Computed values

Crystal & Symmetry & Case & Method & Remark & Result \\
\hline
C$_{2}$N$_{5}$Ti$_{7}$ & R$\bar{3}$m & - & PET-OMat-S (machine-learned potential) & - & bulk modulus B 260 GPa \\
HfZrTaTe2Se4 & Cm & - & r2SCAN+D3(BJ) & - & calculated bandgap 0.0 eV \\
C$_{8}$GdY$_{3}$ & Immm & - & MACE-MPA-0 (machine-learned potential) & - & average volume per atom 14 Å³ per atom \\
(100) Sc$_{2}$Zn surface & Pnma & 9.2 Å thick film & r2SCAN & - & surface energy γ 1.6 J/m^2 \\
In$_{2}$MnZr$_{6}$ & P$\bar{6}$2m & - & r2SCAN & - & a 8.137 angstrom; c 3.389 angstrom \\
AgNaSe$_{4}$Y$_{2}$ & P2/m & $\mathrm{V_{Y}}^{0}$ (site 1 of 2), calculated in a cell of 32 atoms & HLE17 & doubtful: the moment doesn't fit the electron count, so bands are partly filled on this k-mesh & net μ$_{spin}$ per cell 2.454 Bohr magnetons; maximum spin magnetic moment on a single atom 0.215 Bohr magnetons \\
La2Rh3PdGa4 & C222 & - & PBEsol & doubtful: the k-mesh, or the interpolation on it, may be too coarse & a 5.995 angstrom; cell length b 6.009 angstrom \\
AlIr$_{2}$NbSr & I$\bar{4}$m2 & $\mathrm{Ir_{i}}^{0}$, 25-site supercell, all Δμ = 0 relative to the elemental phases & BLYP & doubtful: it includes the strain energy of another functional's geometry & formation energy E$_{f}$ 2.3 eV \\